Simulation summary

According to LDA, Ti6CoCu [I4/mmm] (remark: doubtful: it includes the strain energy of another functional's geometry) has an E_form of -0.12 eV/atom.
According to HSE06, Ga6P5As [C2] has an E_form of -0.51 eV/atom.
At the PET-OMat-S (machine-learned potential) level, BaAgVTe3 [P21/m] shows an E_form of -0.71 eV/atom.
According to RPA@r2SCAN, NaTi2TaO6 [R-3] (remark: doubtful: it includes the strain energy of another functional's geometry) has an E_form of -2.79 eV/atom.
At the MACE-MPA-0+D3(BJ) (machine-learned potential) level, CaBiO3 [R3] shows an E_form of -2.13 eV/atom.
According to vdW-DF3-opt1, CaRhP [P213] (remark: doubtful: it includes the strain energy of another functional's geometry) has an E_form of -1.06 eV/atom.
At the HSE06 level, MnPt4Zn3 [Pmmm] shows an E_form of -0.75 eV/atom.
At the PET-OMat-S (machine-learned potential) level, SrSbS2I [P21/m] shows an E_form of -1.12 eV/atom.